Simulation summary

compound & symmetry & theory & average volume per atom [Å^3/atom] \\
\hline
tantalum ruthenium silicide (TaRu$_{2}$Si) & No. 123 & LDA & 14 \\
ordered Hf$_{0.5}$Ti$_{0.5}$N & No. 164 & PBEsol & 10 \\